Within GGA-PBE, Lu₃Se₂SI₃ (Pmmn, #59) is found to have a mass density of 5.20 g/cm^3, a decomposition energy ΔEd (compound minus competing phases) of -1 meV atom⁻¹ and an energy of cohesion of 4.42 eV atom⁻¹.
Within r²SCAN, Y12Co7 (Im-3) is found to have a mass density of 5.41 g/cm^3, a decomposition energy ΔEd (compound minus competing phases) of 87 meV atom⁻¹, an energy of cohesion of 4.34 eV atom⁻¹ and a density of states at the Fermi energy of 0.78 per eV per atom.
U₂CuP₃S (P4/nmm, #129) was studied in r²SCAN, where its mass density equals 8.59 g/cm^3, its decomposition energy ΔEd (compound minus competing phases) equals 8 meV atom⁻¹, its energy of cohesion equals 5.08 eV atom⁻¹ and its density of states at the Fermi energy equals 0.48 per eV per atom.
LuVO3 (Pnma) was studied in r²SCAN+U, where its mass density equals 8.31 g/cm^3 and its decomposition energy ΔEd (compound minus competing phases) equals -22 meV atom⁻¹.